Calculated properties

* low-density amorphous InGaZnO4 (5.24 g/cm³), O atom (neighbours Ga at 1.93 Å (which has 4 O), Zn at 1.97 Å (4 O), Zn at 2.01 Å (4 O), In at 2.33 Å (4 O); 3.27 Å from the defect) at an O vacancy holding one H (charge 0; as H on metal; the missing O was bonded to 1 In, 1 Ga and 1 Zn; nearest metals Ga at 1.9 Å, Zn at 2.3 Å, In at 2.3 Å, Zn at 2.7 Å and In at 3.2 Å): HSE06 on r2SCAN geometries (remark: not checked against measurements; a learned potential made the glass; it may ionize in a larger cell; this form is never the stable one in HSE06) ¹⁷O isotropic hyperfine coupling constant -121 MHz, smallest-magnitude principal value of the ¹⁷O hyperfine tensor -107 MHz, intermediate-magnitude ¹⁷O A-tensor principal component -108 MHz, largest-magnitude principal value of the ¹⁷O hyperfine tensor -147 MHz
* amorphous SiO2 with 4.1 OH/nm², bis(2,4-dimethylpentadienyl)ruthenium adsorbed on a full inhibitor layer of (dimethylamino)trimethylsilane (bound by SiMe3(NMe2) + H* → SiC3H9* + C2H7N; 2.8 per nm²), less one molecule per cell,, 1.45 nm² surface unit cell: transition-state theory on optB88-vdW//r2SCAN+rVV10 (remark: not checked against measurements; one patch of a glass that a learned potential made; the slab has a lower form; with estimated vibrations) Arrhenius E_des for intact molecular desorption at 250 °C 0.90 eV, log10(k_des/s⁻¹) for molecular desorption at 150 °C 8.2, log10(k_des/s⁻¹) for molecular desorption at 250 °C 10.3, log10(k_des/s⁻¹) for molecular desorption at 350 °C 11.6